Task: estimate the r2SCAN+rVV10 result for niobium (110) surface, bare before adsorption, with 4.3 × 10¹⁴ H atoms/cm² adsorbed (0.92 nm² supercell) (remark: from a provisional projection).
Answer: mean H-Nb ICOHP for added hydrogen bonded to 3 Nb -1.66 eV and avg. H-Nb bond order from ICOBI, added H on 3 Nb 0.25